Calculated properties

Task: estimate the r2SCAN+rVV10 result for BeMgS₂ (I4̄2d).
Answer: magnetic moment per atom 0.0 μB/atom

Task: estimate the r2SCAN+rVV10 result for the Be₄Se₅Zn(110) surface (Cmc2₁).
Answer: surface energy per unit area 0.6 J m-2

Task: estimate the r²SCAN result for the Ir₂O₁₂S₃(100) surface (P2₁/c).
Answer: surface energy per unit area 1.0 J m-2

Task: estimate the r²SCAN result for the Fe₃LiRh₄(110) surface (Im3̄m).
Answer: surface energy per unit area 2.1 J m-2